Simulation summary

[r2SCAN+rVV10] Hg2P2Se6 [P-31c]: calculated density = 6.18 g cm⁻³, E_hull (compound itself excluded from the hull) = 16 meV atom⁻¹, E_coh = 2.65 eV atom⁻¹; vs expt.: Hg2P2Se6 (monoclinic, C2/c): density = 6.05 g/cm³ (directly measured, not X-ray)
[r²SCAN] YMn2PdO6 [Cmmm]: calculated density = 5.96 g cm⁻³, E_coh = 5.35 eV atom⁻¹, density of states at the Fermi level = 0.28 per eV per atom
[r2SCAN+rVV10] SrCaI3 [Cmc2_1]: calculated density = 4.53 g cm⁻³, E_hull (compound itself excluded from the hull) = 66 meV atom⁻¹, E_coh = 3.36 eV atom⁻¹
[r2SCAN+U] ScIn4F7 [F-43m]: calculated density = 3.76 g cm⁻³